Computed values

- interstitial O atom in the vicinity of the a-HfO₂/a-InGa₃Zn₂O₈ interface, 1.1 Å from interface 1 on the a-InGa₃Zn₂O₈ side, q = +2: 1 Hf + 1 O neighbours, q = -2: 1 Ga + 1 Hf + 1 In neighbours: HISS (remark: one site in one model; a metastable level in HSE06; the glass itself may hold the carrier; includes a wider rearrangement of the stack; not converged with the cell's size; the same calculation in HSE06 missed its lab check) ε(0/-1) − E_VBM, a-InGa₃Zn₂O₈ 2.85 eV